ReMoTaSe6 (space group #8), [001]–[010] shear strain: +1.5%
functional: r2SCAN+D3(BJ)
energy relative to the unstrained cell: 0.623 meV/atom
shear stress: 0.637 GPa